When sulfur replacing oxygen (S_O) in ordered Hf0.5Zr0.5O2 [No. 7] (polar orthorhombic phase, Hf and Zr in alternate (001) planes, charge +3, spin 1/2, on the O site with 2 Hf and 1 Zr at a mean 2.11 Å, about C1 symmetry, nucleus: Zr with 7 O at 1.97 to 2.37 Å, 4.38 Å from the atom with the most spin) is calculated with r²SCAN on HSE06 geometries (remark: this charge is never the stable one), the quadrupolar coupling constant of ⁹¹Zr is 21.1 MHz and the net unpaired spin inside the atomic Voronoi polyhedron is 0.010 electrons.